- Sc-substituted GaAs (F-43m, 1.56% Sc occupancy on the Ga site, 3.4×10²⁰ cm⁻³), periodic dopants in the neutral charge state, lattice vectors of the r2SCAN-relaxed undoped host, spin-orbit effects omitted: TASK on r2SCAN geometries (remark: not checked against measurements) average energy of the next-to-lowest Sc d-derived level within the conduction band, referenced to the valence-band maximum 2.77 eV, E$_{min}$ − E$_{VBM}$ of the second-lowest Sc d level in the conduction band 2.72 eV, upper edge of the second-lowest Sc d resonance in the conduction band relative to the VBM 2.81 eV, electron filling of the second-lowest Sc d-derived level in the conduction band 0.0 %, fraction of the second-lowest Sc d conduction-band state localized on Sc 42 %